Simulation summary

r2SCAN run on La2RhSi (Amm2) finished: real part of the dielectric function at 633 nm = 1.6, imaginary part of the relative permittivity at 633 nm = 21
r2SCAN run on Ti3Pt3Al2 (P63/mcm) finished: real part of the dielectric function at 633 nm = -1.3, imaginary part of the relative permittivity at 633 nm = 24
r2SCAN run on PdCuSn2 (P-3m1) finished: real part of the dielectric function at 633 nm = -16, imaginary part of the relative permittivity at 633 nm = 25
r2SCAN run on MnRh3Al2 (P4/mmm) finished: real part of the dielectric function at 633 nm = -1.5, imaginary part of the relative permittivity at 633 nm = 21
r2SCAN run on Pd4CuGa (Cmmm) finished: real part of the dielectric function at 633 nm = -9.2, imaginary part of the relative permittivity at 633 nm = 15
r2SCAN run on Y6GeS5 (C2/m) finished: real part of the dielectric function at 633 nm = 0.12, imaginary part of the relative permittivity at 633 nm = 1.8
r2SCAN run on Sr3Ga2Si4 (C2/m) finished: real part of the dielectric function at 633 nm = 13, imaginary part of the relative permittivity at 633 nm = 16
r2SCAN run on Ni8AlSi2 (Immm) finished: real part of the dielectric function at 633 nm = -12, imaginary part of the relative permittivity at 633 nm = 19